## ZnMe2 adsorbed on Ir(111), with a quarter layer of O in fcc hollows (2×2), coverage 0.98 per nm², reacted: split into ZnCH3 (on Ir) and CH3 (on Ir), 1 Zn-C bond opened
r2SCAN+rVV10 results
non-local van der Waals contribution to the adsorption energy: -0.49 eV

## Hf(NMe2)4 adsorbed on hydroxylated rutile SnO2(110), with 4.7 terminal OH and 4.7 bridging OH per nm², adsorbed as the whole molecule, 0.78 per square nanometre
r2SCAN+rVV10 results
remark: the gap nearly closes, so it's sensitive to the cell and method; at best metastable, as a reacted form is lower in r2SCAN+rVV10
non-local van der Waals contribution to the adsorption energy: -0.76 eV